Computed values

According to r²SCAN, Ba5Au2Ga in I4/mcm has an average volume per atom of 38.8 A^3/atom.
According to r²SCAN, LaAu6 in C2/c has an average volume per atom of 20.1 A^3/atom.